## hafnium zirconium nickel phosphide Hf2ZrNi4P4 (Pm)
r2SCAN meta-GGA results
dNN(Ni–P): 2.26 Å
dNN(Hf–P): 2.51 Å
dNN(Zr–P): 2.65 Å

## potassium gallium aluminum selenide K2GaAlSe4 (I-4)
r2SCAN+rVV10 results
E_f: -1.19 eV per atom

## FePd2Pt2 intermetallic (I4/mmm)
r2SCAN meta-GGA results
absolute value of the spin moment μS at the Fe site (SOC included): 3.33 Bohr magnetons
absolute value of the spin moment μS at the Pt site (SOC included): 0.32 Bohr magnetons

## Y2MgRu2 (P4/mbm)
r2SCAN meta-GGA results
E_f: -0.22 eV per atom

## (NH4)2CO3·H2O (Pnma)
r2SCAN+rVV10 results
average QTAIM atomic volume of C: 3.6 Å³
average QTAIM atomic volume of H: 2.3 Å³
average QTAIM atomic volume of O: 17.6 Å³
average QTAIM atomic volume of N: 17.3 Å³

## HfZrTa4 (F-43m)
r2SCAN meta-GGA results
DOS(EF): 1.89 per eV per atom

## TiV4Cr (P4/mmm)
r2SCAN meta-GGA results
average Ti Bader charge: 0.75 e
average V Bader charge: -0.05 e
average Cr Bader charge: -0.54 e

## yttrium rhodium palladium silicide YRhPdSi2 (I-4m2)
r2SCAN meta-GGA results
imaginary part of the interband dielectric function at 3 eV: 7.9
imaginary part of the interband dielectric function at 5 eV: 6.6

## lithium terbium copper phosphide LiTbCu2P2 (P-3m1)
r2SCAN meta-GGA results
volume-normalised absorption cross-section of a small spherical particle in water over 400–700 nm: 12 μm²/μm³
volume-normalised absorption cross-section of a small spherical particle in water over 700–1350 nm: 3.5 μm²/μm³

## CsNbSBr4 (C2)
r2SCAN+rVV10 shifted to the HSE06 gap results
n(589 nm) at 46° from c: 2.22
index of refraction at 26° to the a-axis for a wavelength of 589 nm: 2.29
refractive index along the b axis at 589 nm: 2.35

## Rb2CoCrSe4 (Fddd)
r2SCAN+rVV10 results
Se 4p PDOS per atom integrated over occupied states: 4.7
occupied Se 4p band center relative to the valence band maximum: -2.91 eV

## Cs2CuCl2F4 (I4/mmm)
r2SCAN meta-GGA results
atomic volume: 20.8 Å³/atom

## CuRhSiS4 (Imma)
r2SCAN meta-GGA results
E_f: -0.69 eV per atom

## Mg5Au4Zn2 intermetallic (C2/m)
r2SCAN meta-GGA results
reflection dip wavelength λ_dip: 630 nm
reflectance at the dip: 70 %

## Li6H5F (C2/m)
r2SCAN meta-GGA results
CBM effective mass: 0.55 mₑ

## rubidium zinc germanide Rb2ZnGe (Cmcm)
r2SCAN meta-GGA results
calculated direct band gap: 0.77 eV

## lanthanum bismuth sulfide La3Bi2S (P-3m1)
r2SCAN+rVV10 results
average La Bader charge: 1.55 e
average Bi Bader charge: -1.56 e
average S Bader charge: -1.53 e

## KTl (Cmce)
r2SCAN shifted to the HSE06 gap results
calculated absorption onset relative to the band gap: 0.19 eV
absorption threshold for vertical transitions at α = 10 μm⁻¹: 0.78 eV
α at 589 nm (direct transitions only): 64 per μm
photovoltaic efficiency limit of a 0.5 μm film from direct optical transitions: 8.3 %

## CoAsO4 (I41md)
HSE06 hybrid DFT results
calculated direct band gap: 3.46 eV
calculated electronic band gap Eg with SOC included: 3.26 eV

## ruthenium aluminum silicide RuAlSi (P-1)
r2SCAN meta-GGA results
unscreened free-carrier plasma energy ħω_p: 1.77 eV
smallest eigenvalue of the unscreened plasma frequency tensor: 1.52 eV
lowest plasmon energy ħω_pl: 21.49 eV
interband threshold energy Eib: 0.56 eV
solar absorptance αs (opaque): 56 %
visible light transmittance of a 10 nm film: 26 %

## rubidium lanthanum actinium oxide Rb3LaAc2O6 (C2/m)
r2SCAN meta-GGA results
hole effective mass at 5° from the a axis: 1.3 mₑ
effective hole mass parallel to b: 1.4 mₑ
hole eff. mass (5° from ab-plane normal): 2.3 mₑ

## barium calcium neptunium oxide Ba3CaNp2O9 (C2)
r2SCAN+U results
magnetic moment per atom: 0.00 μB/atom

## orthorhombic palladium diselenide
HSE06+SOC results
effective mass of holes mh along the highest-mass direction: 3.0 mₑ
valence-band density-of-states effective mass: 1.2 mₑ
Nv at 300 K: 3.4e+19 cm⁻³

## cobalt protactinium oxide CoPaO4 (P4/nbm)
r2SCAN+U results
highest spin moment in any atom-centred sphere: 2.91 Bohr magnetons

## cesium triborate (CsB3O5) (P212121)
r2SCAN meta-GGA results
Cs 5p PDOS per atom integrated over occupied states: 5.9
occupied Cs 5p band center relative to the valence band maximum: -6.04 eV
B 2p PDOS per atom integrated over occupied states: 1.1
occupied B 2p band center relative to the valence band maximum: -4.76 eV
O 2p PDOS per atom integrated over occupied states: 4.9
occupied O 2p band center relative to the valence band maximum: -2.70 eV

## HoFe6Sn6 (Immm)
r2SCAN meta-GGA results
Sn 5p PDOS per atom integrated over occupied states: 2.9
occupied Sn 5p band center relative to the Fermi level: -3.84 eV

## CaRh6SiP3 (P-6m2)
r2SCAN meta-GGA results
average Ca Bader charge: 1.39 e
average Rh Bader charge: -0.26 e
average Si Bader charge: 0.90 e
average P Bader charge: -0.24 e

## K2Mo2O5(C2O4)2·2H2O (P21/c)
r2SCAN+U+rVV10 results
dNN(H–O): 0.98 Å
dNN(C–O): 1.22 Å
dNN(Mo–O): 1.70 Å
dNN(K–O): 2.68 Å

## Au2GaAl3 (P-4m2)
r2SCAN meta-GGA results
imaginary part of the interband dielectric function at 3 eV: 20
imaginary part of the interband dielectric function at 5 eV: 6.8

## silver manganese tin telluride Ag2MnSnTe4 (Pmn21), Sn-119 Mossbauer data
r2SCAN+rVV10 results
δ(Sn) relative to CaSnO3 or SnO2: 1.93 mm/s
ΔEQ(Sn): -0.14 mm/s
EFG Vzz (Sn): 1.58 ×10²¹ V/m²
electric field gradient asymmetry η at the tin nucleus: 0.71

## TiCuAuAl (F-43m)
r2SCAN meta-GGA results
elastic tensor component C11: 168 GPa
elastic tensor component C12: 146 GPa
elastic tensor component C44: 78.7 GPa

## Ni9Cu2Ga intermetallic (P4/mmm)
r2SCAN meta-GGA results
average QTAIM atomic volume of Ni: 10.9 Å³
average QTAIM atomic volume of Cu: 10.5 Å³
average QTAIM atomic volume of Ga: 10.8 Å³